DFT results

When Pnma SrCO3(001) on top of C2/m NiPS3(001) is calculated with r2SCAN+rVV10, the work of separation is 0.334 J m-2, the closest atomic contact across the interface is 3.01 Å and the interfacial dipole is -0.421 eV. We ran r2SCAN+rVV10 on P63/mmc Ru(10-11) on top of Pm-3m YZn(100) and found that its work of separation is 4.01 J m-2, its closest atomic contact across the interface is 2.44 Å and its contact potential V_c is 0.737 eV. We ran r2SCAN+rVV10 on Pna21 ZnGeN2(010) on top of P63mc AlN(11-20) and found that its work of separation is 4.80 J m-2, its closest atomic contact across the interface is 1.85 Å and its interfacial dipole is 0.850 eV. We ran r2SCAN+rVV10 on P-3m1 ZrS2(0001) on top of P63mc ZnS(10-10) and found that its work of separation is 0.311 J m-2, its closest atomic contact across the interface is 2.56 Å and its interfacial dipole is -0.519 eV. We ran r2SCAN+rVV10 on P-6m2 WC(10-10) on top of P21/c ZrO2(110) (remark: this method failed a lab check: work of separation) and found that its work of separation is 1.34 J m-2. We ran r2SCAN+rVV10 on P4/nmm BiOCl(001) on top of Pnma Sb2S3(101), fit 2 and found that its work of separation is 0.215 J m-2, its closest atomic contact across the interface is 3.33 Å and its interfacial dipole is 0.251 eV. When P213 PtAl(111) on top of F-43m BAs(111)A, fit 4 is calculated with r2SCAN+rVV10 (remark: this method failed a lab check: work of separation), the work of separation is 3.47 J m-2. When Fm-3m ZrB12(100) on top of P63mc AlN(11-20) is calculated with r2SCAN+rVV10 (remark: this method failed a lab check: work of separation), the work of separation is 3.51 J m-2. We ran r2SCAN+rVV10 on Im-3m W(110) on Fm-3m MgS(100) (remark: this method failed a lab check: work of separation) and found that its work of separation is 1.30 J m-2. We ran r2SCAN+rVV10 on I4/mmm Bi2O2Se(103) on P-4m2 AlInP2(100) [zincblende (110)] and found that its work of separation is 1.29 J m-2, its closest atomic contact across the interface is 1.73 Å and its interfacial dipole is -0.725 eV. When P-3m1 CaI2(0001) on R-3m Ca2AsI(10-11), fit 2 is calculated with r2SCAN+rVV10, the work of separation is 0.143 J m-2, the closest atomic contact across the interface is 3.61 Å and the interfacial dipole is -0.396 eV. When the Rh(001)/Li2O(111) interface is calculated with r2SCAN+rVV10 (remark: this method failed a lab check: a work of adhesion's change between two substrates), the work of separation is 1.06 J m-2, the min(W_sep, 2γ_metal) is 1.06 J m-2 and the Young–Dupré contact angle is 131 degrees. We ran r2SCAN+rVV10 on P-3m1 MgBr2(0001) on top of C2/m MnPS3(001) and found that its work of separation is 0.186 J m-2, its closest atomic contact across the interface is 3.56 Å and its interfacial dipole is -0.0177 eV. When Cmcm LaRh(010) on Fm-3m Cs2ZrCl6(110) is calculated with r2SCAN+rVV10 (remark: this method failed a lab check: work of separation), the work of separation is 0.377 J m-2. We ran r2SCAN+rVV10 on Fm-3m Ag(110) on Pm-3m RuAl(110) and found that its work of separation is 2.73 J m-2, its closest atomic contact across the interface is 2.64 Å and its contact potential V_c is -0.684 eV. When P42/mnm TiO2(100) on top of Pbcn AlTaO4(001), fit 2 is calculated with r2SCAN+rVV10, the work of separation is 2.54 J m-2, the closest atomic contact across the interface is 1.88 Å and the interfacial dipole is 0.153 eV. We ran r2SCAN+rVV10 on R-3 CaMgC2O6(10-14) on top of P21 Te2O5(100) and found that its work of separation is 1.01 J m-2, its closest atomic contact across the interface is 1.97 Å and its interfacial dipole is -1.81 eV. We ran r2SCAN+rVV10 on R-3m RbLuO2(10-14) on top of R-3m RbDyO2(10-14) and found that its work of separation is 1.57 J m-2, its closest atomic contact across the interface is 2.24 Å and its interfacial dipole is 0.198 eV. We ran r2SCAN+rVV10 on P42/mnm MgF2(100) on C2/m In2Ge2O7(111), fit 2 and found that its work of separation is 1.29 J m-2, its closest atomic contact across the interface is 1.99 Å and its interfacial dipole is 0.237 eV. When I4/mmm MoSi2(110) on top of P63/mmc BN(0001) is calculated with r2SCAN+rVV10 (remark: this method failed a lab check: work of separation), the work of separation is 0.438 J m-2. We ran r2SCAN+rVV10 on Fm-3m NbC(100) on Pmmn RuB2(001) and found that its work of separation is 2.49 J m-2, its closest atomic contact across the interface is 2.24 Å and its contact potential V_c is 0.0254 eV. When Pm-3m ZrRu(100) on top of Pnma NiSi(011) is calculated with r2SCAN+rVV10, the work of separation is 4.17 J m-2, the closest atomic contact across the interface is 2.34 Å and the contact potential V_c is -0.658 eV. When P42/mnm TaO2(110) on top of F-43m BAs(111)B, fit 2 is calculated with r2SCAN+rVV10 (remark: this method failed a lab check: work of separation), the work of separation is 1.35 J m-2. When TiN(001) on C-ended W2C(110) (ζ-Fe2N structure) is calculated with r2SCAN+rVV10, the work of separation is 2.40 J m-2, the min(W_sep, 2γ_metal) is 2.40 J m-2, the Young–Dupré contact angle is 69.6 degrees and the equilibrium interface separation d_eq is 2.09 Å.